First-principles data

AM05 gives neutral V_{Ga} in tetragonal Ga2InTe4 (space group I-4, no. 82) (35-atom cell, from the pure elements) (remark: doubtful: it includes the strain energy of another functional's geometry) a formation enthalpy of -1.02 eV.
PBEsol gives the (010) surface of AgCdAlTe3 (space group Cm) (8.9 Å film) a calculated band gap Eg of 1.36 eV.
PBEsol predicts that a (0 1 0) slab of orthorhombic Ag2K2GeSe4 (space group Fddd, no. 70) (10.2 Å film) has a calculated band gap Eg of 1.37 eV. In experiments on bulk Ag2K2GeSe4 (orthorhombic), the band gap is 2.0 eV.
r²SCAN+SOC gives a (1 1 0) slab of tetragonal ZnCaBa (space group P4/nmm, no. 129) (5.4 Å film) (remark: doubtful: it includes the strain energy of another functional's geometry) a γ_surf of 0.46 J/m^2.
PBEsol predicts that neutral Mo_{Ta} in tetragonal Mo2W5Ta (space group I4/mmm, no. 139) (32-atom cell) has an electronic density of states near the Fermi level (within about 0.4 eV) of 0.466 states/eV per atom.
r²SCAN+D3(BJ) predicts that Te substituting for Zr in ZrS3 (space group P21/m) (1 in 8) has a calculated widest gap in the density of states around EF of 1.385 eV and a calculated energy gap between occupied and unoccupied states of 1.385 eV. In the lab, undoped ZrS3 (ZrSe3 type, P21/m) shows an optical gap of 2.2 eV (optical absorption).
PBEsol predicts that Mn_{Mg} in cubic Mg3N2 (space group Ia-3, no. 206) (1 in 24) has a net magnetic moment of the simulation cell (spin only) of 5 μB and a maximum spin magnetic moment on a single atom of 3.721 μB.
r²SCAN+rVV10 predicts that N_{O} in orthorhombic LiH2OCl (space group Pmma, no. 51) (1 in 8) has an energy of substitution of 4.38 eV.
PBEsol+DMFT gives Fe_{Ga} in trigonal Ga2V8C3N3 (space group P-3m1, no. 164) (16.7% Fe) a highest long-lived on-site d-electron moment in the paramagnetic (PM) phase of 2.202 μB and a largest instantaneous d-electron local moment of 2.561 μB.
PET-OMat-S (machine-learned potential) predicts that As_{Se} (next to 1 Mn and 2 Pt) in a sheet of Pt2MnSe6 (1 in 18) has an energy of substitution of 0.82 eV.
rev-vdW-DF2 predicts that a neutral Te vacancy in MoSeTe (space group P63mc) (24-atom cell, from the pure elements) has a formation enthalpy of 2.51 eV.
LDA predicts that P_{Se} (6-fold site) in rhombohedral Bi3Se4 (space group R-3m, no. 166) (1 in 16) has an electronic density of states near the Fermi level (within about 0.4 eV) of 0.364 states/eV per atom.